Simulation summary

HSE06 gives tetragonal LiCuIn2S4 [I-4] an atomic volume of 22.1 A^3/atom.
r2SCAN predicts that KTaW2O9 [P3m1] has an atomic volume of 13.5 A^3/atom.